Compound; System; Method; Remark; O 1s BE shift (initial state only) vs. mean O BE of the defect-free film [eV]; O 1s BE shift (initial state only, same atom, defective minus pristine) [eV]
amorphous In-Ga-Zn oxide (In:Ga:Zn = 2:1:3); "O atom (bonded to 1 In and 2 Ga; 2.64 Å from the defect) at interstitial H (charge +1; as a hydroxyl; nearest metals Zn at 2.3 Å, Ga at 2.5 Å, Ga at 2.6 Å, In at 2.6 Å and In at 2.9 Å)"; r2SCAN meta-GGA; "not checked against measurements; a learned potential made the glass; without the cell's charged background, about 0.2 eV higher per unit of positive charge; with the core hole its sign may differ"; 0.02; 0.14
amorphous In-Ga-Zn oxide (In:Ga:Zn = 2:3:1); "O atom (bonded to 1 In and 2 Ga; 3.78 Å from the defect) at interstitial H (charge -1; as H on metal; nearest metals Ga at 1.7 Å, In at 1.9 Å, Ga at 2.8 Å, Ga at 3.0 Å and Ga at 3.0 Å)"; r2SCAN meta-GGA; "not checked against measurements; a learned potential made the glass; usually not the lowest form at this charge; without the cell's charged background, about 0.2 eV higher per unit of positive charge; with the core hole its sign may differ"; -0.27; 0.23